Simulation summary

bare Cu(111), adsorbed product of the step BCl3 → BCl2* + Cl*, coverage 1.14 per nm² by r²SCAN on r²SCAN+rVV10 geometries (remark: the product may have lower forms) → work function with the adsorbate 4.99 eV
(V_O + Cl) near the interface of amorphous Al₂O₃ with overlying orthorhombic Hf₀.₅Zr₀.₅O₂(100), 0.0 Å deep in a-Al₂O₃, measured from interface 1 by HSE06 (remark: one site in one model; this method missed its lab check) → transition level above valence band of orthorhombic Hf0.5Zr0.5O2 (+2/+1) 1.41 eV, transition level above valence band of orthorhombic Hf0.5Zr0.5O2 (+1/-1) 5.17 eV, transition level above valence band of orthorhombic Hf0.5Zr0.5O2 (-1/-2) 5.55 eV